1. near-interface O vacancy in Al2SiO5/GaN(0001), 1.1 Å into the amorphous Al2SiO5 from interface 2, the N face, (000-1), of GaN against Al2SiO5, total charge 0, reaction: among the atoms of the O vacancy + H2, a step that breaks Al-Si and H-H and forms Al-H, Al-H, Al-H, O-Si and Si-H: RPBE (remark: one path at one site in one model; a more direct path may be much lower; not checked against measurements) energy of the transition state relative to the neutral site alone and H2 in the gas 2.22 eV